Simulation summary

A substrate-free layer, 0.62 nm thick, parallel to the (111) plane of nickel silicide NiSi2 (Fm-3m) (6 atomic layers, Si termination top and bottom, bulk-truncated d12(Si–Ni) = 0.78 Å, ordered O adatoms (8 nm⁻²) on the top face only, 300 K, I ∥ [1-21]) was studied in RPBE on rescaled r²SCAN geometries (remark: not checked against measurements), where its G_ball/W (ΔEF = -0.2 eV) equals 2.44 G₀/nm, its G_ball/W (ΔEF = -0.1 eV) equals 2.58 G₀/nm, its G_ball/W (ΔEF = +0.1 eV) equals 3.87 G₀/nm and its G_ball/W (ΔEF = +0.2 eV) equals 4.20 G₀/nm. Within rev-vdW-DF2, Th2S3-type O3Ti2 (Pnma) is found to have a ΔE(R-3c − this structure) of 0.007 eV/atom. Within PBEsol ΔSCF on r²SCAN geometries, an O interstitial (O_i) in c-In2O3 (charge +2, atom: O with 2 O at 1.44 to 1.46 Å and 1 In at 2.40 Å, part of the defect) (remark: such values missed their lab check; less sure, as charge may have moved towards the hole) is found to have a binding-energy shift of the O 1s photoemission peak from its position in the defect-free material of 5.54 eV. Within transition-state theory on optB88-vdW//r²SCAN+rVV10, the reaction [C4H12NSi]* + Mo(MeCp)(CO)2(NO) → [C4H12NSi]Mo(MeCp)(CO)(NO)* + CO (Mo(MeCp)(CO)2(NO) = dicarbonyl(methylcyclopentadienyl)(nitrosyl)molybdenum) at a full inhibitor layer of bis(dimethylamino)dimethylsilane (bound by SiMe2(NMe2)2 + H* → SiC4H12N* + C2H7N; 1.8 per nm²) on a-Al2O3 slab with 7.2 surface OH per nm² (lateral cell area 1.11 nm², under 10 Pa of gas) (remark: not checked against measurements; an unconfirmed saddle; one patch of a glass that a learned potential made; the slab has a lower form; with estimated vibrations) is found to have an activation energy for reaction out of the adsorbed state from the Arrhenius equation at 250 °C of 1.95 eV, a log10 of the forward rate constant from the adsorbed state (s⁻¹) at 250 °C of -7.5, a common logarithm of the rate coefficient for the reverse process (per second) at 250 °C of 5.9 and a base-10 logarithm of the reactive sticking coefficient, 250 °C of -18.4. wurtzite AlN with Ca on 4.17% of the cation sites and O on 4.17% of the anion sites (cell relaxed to zero stress, single Al46Ca2N46O2 SQS, all units switched together via the layered hexagonal phase) was studied in DFT-LDA (remark: the same calculation in r2SCAN+rVV10 missed its lab check; real films switch at far lower fields), where its intrinsic coercive field from the maximum slope of the switching path, forward equals 25.2 MV/cm and its intrinsic Ec from the steepest slope of the path (backward) equals 25.6 MV/cm. substitutional N on the O site in amorphous In-Ga-O (In:Ga = 1:2) (relative to half a molecule each of N2 and O2, electron chemical potential at the CBM, O site originally bonded to Ga at 1.86, 1.87 and 2.06 Å) was studied in HSE06 hybrid DFT (remark: a learned potential made the glass; not checked against measurements, and a related check on crystals missed; a single hole may be bound too weakly; one site in one model), where its formation energy at charge 0 equals 4.67 eV. Within r2SCAN meta-GGA, the vacancy-mediated jump of one Fe solute atom into an adjacent vacant W site in W (Im-3m) (jump distance 2.74 Å, fractional displacement (0.5, 0.5, 0.5)) (remark: not checked against measurements) is found to have an energy barrier Eb of 1.04 eV. the hydrolytic scission of the Si–Si bond of the silicon model cluster Si(OH)3-SiH3 in water with F⁻ assistance (3 extra explicit H2O, [etchant] = 1 M, associative pathway) was studied in r²SCAN-D4/SMD//B3LYP-D4 (remark: this method missed its lab check; the change with temperature is unreliable), where its log10 of the Eyring rate constant per bond (s⁻¹) at 80 °C and 1 M etchant equals 1.1. O at an interstitial site (O_i) in intermetallic Al2La (Fd-3m) was studied in r2SCAN meta-GGA, where its relaxation volume in a 192-site supercell equals 9.2 Å3, its minimum interatomic distance between the defect atom and Al equals 1.82 Å and its net atomic charge of the O defect atom from Bader analysis equals -1.72 e. H-atom loss on electron ionization of gaseous InH2(OH) (products: InH(OH)⁺ + H + 2 e⁻) was studied in PBE0-D3(BJ)//ωB97X-D3(BJ) (remark: not checked against measurements), where its thermochemical onset at 0 K equals 9.92 eV. Within rev-vdW-DF2, star-C4 adsorbed on Al-terminated RuAl(100) (star-C4: three bare carbon atoms around a fourth) (remark: some starts fell apart, so it may be short-lived) is found to have a shortest C–Al bond length between adsorbate and surface of 1.87 Å, a shortest C–Ru bond length between adsorbate and surface of 2.18 Å and a r_max(C–C), adsorbate-internal bonds of 1.50 Å. Within LAK on r²SCAN geometries, an O atom (bonded to 1 In, 1 Ga and 1 Zn; 2.89 Å from the defect) at interstitial H (charge +1; as a hydroxyl; nearest metals Zn at 2.4 Å, Zn at 2.4 Å, In at 2.5 Å, Ga at 2.6 Å and Ga at 2.9 Å) in a-InGaZnO4 (cooling rate 3 K/ps) (remark: such values missed their lab check; a learned potential made the glass; includes a lasting rearrangement of the glass) is found to have a ¹⁷O C_Q of 3.30 MHz. a single gas-phase pair of neutral C and Sn atoms (lowest-lying electronic state obtained) was studied in scalar-relativistic r²SCAN, where its HOMO level at 0.15 Å separation equals -7.92 eV, its HOMO level at 0.2 Å separation equals -7.79 eV, its HOMO level at 0.25 Å separation equals -7.84 eV, its HOMO level at 0.3 Å separation equals -7.33 eV, its HOMO level at 0.35 Å separation equals -7.12 eV and its HOMO level at 0.4 Å separation equals -7.29 eV. Within HSE06-D3//r²SCAN+rVV10, iPrOH adsorbed on hydroxylated wurtzite ZnO(10-10), with 3.0 terminal OH, 3.0 bridging OH and 3.0 H2O per nm² (molecular adsorbate, areal density 0.75 nm⁻²) (remark: not checked against measurements) is found to have an E_slab+ads − E_slab − E_ads,free of -0.81 eV. Within RPBE + transition-state theory with a kT/h prefactor, a Si dangling bond (backed by three Si) near the interface of Al2O3 on Si(001) (0.9 Å into the Si from interface 1, the upper (001) face of Si against Al2O3, total charge 0, reaction: Si-H → bare Si + H in a nearby bond) (remark: one path at one site in one model; the same calculation in HSE06 missed its lab check) is found to have a log10 of the ZPE-corrected forward rate constant in s⁻¹ at 125 °C of -8.1 and a log10 of the ZPE-corrected forward rate constant in s⁻¹ at 400 °C of 0.7. the reaction Ir(MeCp)(chd)* + O* → Ir(cyclo[CH2CHCHCHCHCH])(MeCp)* + OH* on Ir(111) (chd: 1,3-cyclohexadiene) was studied in optB88-vdW//rev-vdW-DF2 (remark: the same calculation in rev-vdW-DF2 missed its lab check), where its reaction barrier referenced to the separately adsorbed reactants equals 1.27 eV. gaseous ScCl2(NHMe) (name: dichloro(methylamido)scandium) was studied in binary-encounter-Bethe (BEB) theory on Hartree-Fock orbitals with an ωB97M-V threshold (remark: not checked against measurements; Hartree-Fock's electronic state may differ from DFT's), where its Maxwellian electron-impact ionization rate coefficient at Te = 2 eV equals 3.1e-16 m³/s, its Maxwellian electron-impact ionization rate coefficient at Te = 3 eV equals 2.8e-15 m³/s, its Maxwellian electron-impact ionization rate coefficient at Te = 5 eV equals 1.9e-14 m³/s and its Maxwellian electron-impact ionization rate coefficient at Te = 10 eV equals 1e-13 m³/s. A Ge dopant on a Se site (Ge_Se) in γ-InSe (3a site, CN = 3 (In), d_avg = 2.65 Å) was studied in DD-RSH-CAM (remark: a further charge may be stable), where its most positive stable charge state equals 0.00 e. W(NtBu)2(NMe2)2 adsorbed on bare NiSi(010), in the setting Pnma, whose b is the shortest axis (coverage 0.44 per nm², intact) was studied in r²SCAN+rVV10 (remark: partly dissociated, with a bond stretched by over 18%; the thin slab distorts; the surface is metastable, as it has a lower form), where its adsorption-induced deformation energy of the surface equals 0.32 eV, its adsorbate deformation energy equals 5.37 eV, its interaction energy of adsorbate and substrate frozen in their adsorbed geometries equals -9.49 eV and its nonlocal correlation contribution to the adsorption energy (dispersion) equals -1.42 eV. Within ωB97M-V/SMD//B3LYP-D4, the splitting of Al(OH)2(H2O)-NHAl(OH)2(H2O) (model cluster for AlN) at its Al–N bond by the HF2⁻ anion together with the NH4⁺ cation in aqueous medium (3 more waters included explicitly, 1 mol dm⁻³ etchant with its components already associated, metal first takes up the new ligand) (remark: this method missed its lab check; includes the metal's uptake of water; the metal may hold too few waters; forms with a further bridge, which can be much lower, were left out) is found to have a ΔG(separated reactants → product complex) at 25 °C of -101.5 kJ/mol. Within B3LYP-D4/C-PCM, the intermediate in the aqueous cleavage of the Si-O bond of Si(CH2Cl)(OH)2-OSiH3 (a cluster model of a low-k film or a silane's monolayer) by F⁻ (3 further explicit waters, etchant at 1 mol/L, associative path; at this point: adduct) is found to have a silicon–oxygen separation along the bond to the leaving group of 1.743 Å, a new Si–F bond length of 1.779 Å and a ∠(new ligand–central atom–leaving group) of 177 °. Bis(ethylcyclopentadienyl)ruthenium adsorbed on a full inhibitor layer of pyridine (bound by pyridine + H* → C5H6N*; 1.4 per nm²), less one molecule per cell, on a-TiO2 slab with 4.1 surface OH per nm² (1.46 nm² periodic slab model) was studied in r²SCAN+rVV10 (remark: one patch of a glass that a learned potential made), where its shortest distance from the molecule's C to the surface's Ti equals 3.22 Å, its height of the precursor Ru atom above the topmost heavy atom of the undisturbed layer equals 2.3 Å and its Q_Bader(adsorbate) equals 0.05 e. the Sc-N hydrolysis step in acidic wet etching of ScN (modeled by the Sc(OH)2(H2O)-NHSc(OH)2(H2O) cluster) with aqueous H3O⁺ (with 3 extra water molecules treated explicitly, 1 mol L⁻¹ etchant, via hydrolysis) was studied in ωB97M-V/C-PCM//B3LYP-D4 (remark: this method missed its lab check; the metal has fewer neighbors than in many solids, so may react far more easily than its film; the metal may hold too few waters; ωB97M-V's barriers on metals are below measured ones; forms with a further bridge, which can be much lower, were left out), where its ΔG‡ at 25 °C (maximum rise in G from the reactants or any prior minimum) equals 68.2 kJ/mol and its log10 of the Eyring rate constant per bond (s⁻¹) at 25 °C and 1 M etchant equals 0.9. Within PBE0-D3(BJ)/SMD//B3LYP-D4, the aqueous cleavage of the Ge-H bond of GeH(SiH3)(OH)-H (a cluster model of SiGe) by F⁻ (3 further explicit waters, etchant at 1 mol/L, associative path) (remark: this method missed its lab check; the change with temperature is unreliable; rough, as its top isn't a saddle; ωB97M-V's barriers for Ge and SiGe are far above those from measured etch rates) is found to have a log10 of the Eyring rate constant per bond (s⁻¹) at 80 °C and 1 M etchant of -10.3.